Simulation summary

optB88-vdW//r²SCAN+rVV10 gives the reaction Ru(tmm)(CO)3 → C7H5O3Ru* + H* (by C-H scission; Ru(tmm)(CO)3 = tricarbonyl(trimethylenemethane)ruthenium) at a full inhibitor layer of aniline (bound by aniline → C6H6N* + ½ H2; 2.7 per nm²) on clean (110) surface of tungsten (surface cell area 1.48 nm²) (remark: not checked against measurements) a reaction energy to the adsorbed products, relative to the separated reactants of 0.49 eV.
transition-state theory on r²SCAN+rVV10 predicts that tetrakis(dimethylamido)hafnium adsorbed on a full inhibitor layer of 1-hexyne (bound by BuCCH + OH* → C6H9* + H2O; 5.0 per nm²), less one molecule per cell, on amorphous HfO2 with 6.7 OH per nm² (1.19 nm² cell) (remark: not checked against measurements; one patch of a glass that a learned potential made; with estimated vibrations) has an activation energy of non-dissociative desorption at 250 °C (Arrhenius) of 0.71 eV, a log₁₀ of the Arrhenius prefactor for desorption of the intact molecule, in s⁻¹, at 250 °C of 19.1, a log10 of the rate constant for non-dissociative desorption in s⁻¹ at 150 °C of 10.6 and a log10 of the rate constant for non-dissociative desorption in s⁻¹ at 250 °C of 12.2.
r²SCAN+rVV10 gives the reaction [C6H6O3P]* + Ru(tmm)(CO)3 → [C6H6O3P]Ru(tmm)(CO)2* + CO (Ru(tmm)(CO)3 = tricarbonyl(trimethylenemethane)ruthenium) at a full inhibitor layer of phenylphosphonic acid (bound by PhPO3H2 + OH* → PC6H6O3* + H2O; 3.4 per nm²), less one molecule per cell, on non-crystalline SiO2 with 4.1 surface OH groups per square nanometer (surface cell area 1.45 nm²) (remark: an unconfirmed saddle; one patch of a glass that a learned potential made; the slab has a lower form) a q_Bader of the reacting O atom at the transition state of -1.52 e, a q_Bader of the reacting Ru atom at the transition state of 0.93 e and a q_Bader of the reacting C atom at the transition state of 1.10 e.
r²SCAN+rVV10 gives the reaction Ru(EtCp)(NC4H4) → Ru(EtCp)* + NC4H4* (Ru(EtCp)(NC4H4) = (ethylcyclopentadienyl)(pyrrolyl)ruthenium) on bare TiN(100) (1.16 nm² cell) (remark: this method missed its lab check on barriers; a higher saddle may lie on the way; a lower, reacted state exists; an approximate top, which may be no true saddle) an activation barrier relative to the adsorbed state of 1.11 eV.
rev-vdW-DF2//r²SCAN+rVV10 gives HfCl4 adsorbed on a full inhibitor layer of 1,3-diisopropylimidazol-2-ylidene (bound by IiPr → C9H15N2* + ½ H2; 1.9 per nm²) on clean (0001) surface of ruthenium (surface cell area 1.57 nm²) (remark: not checked against measurements) an energy of molecular adsorption, with negative values meaning bound of -0.42 eV.
transition-state theory on rev-vdW-DF2//r²SCAN+rVV10 predicts that the reaction Ru(dmpd)2 → C14H21Ru* + H* (by C-H scission; Ru(dmpd)2 = bis(2,4-dimethylpentadienyl)ruthenium) at a full inhibitor layer of aniline (bound by aniline → C6H6N* + ½ H2; 5.4 per nm²), less one molecule per cell, on clean (111) surface of copper (A = 1.48 nm², P = 10 Pa) (remark: not checked against measurements; with estimated vibrations) has an Arrhenius activation energy E_a with the adsorbed state as initial state, T = 250 °C of 3.30 eV, a log k (base 10, k in s⁻¹) for the surface reaction from the adsorbed state at 250 °C of -17.4 and a log10 of the fraction of impinging molecules that react at 250 °C of -32.5.